First-principles data

compound & symmetry & case & method & result \\
\hline
Au$_{2}$Cu$_{3}$InSn$_{6}$ & P$\bar{3}$m1 & - & PET-OMat-S (machine-learned potential) & single-crystal elastic constant C44 22.11 GPa; polycrystalline Poisson's ratio ν (Hill average) 0.374; aggregate compressional wave velocity V$_{P}$ 3.210 km/s; S-wave velocity of the polycrystalline material 1.441 km/s; Debye temperature from elastic constants 171.7 K \\
CaLaAg$_{4}$Si$_{4}$ & P4/mmm & As dopant on a Si site (As$_{Si}$) (site 1 of 2), 1/16 substitution & hybrid DFT (HSE06) & DOS near E$_{F}$ (about ±0.4 eV) 0.220 states/eV per atom \\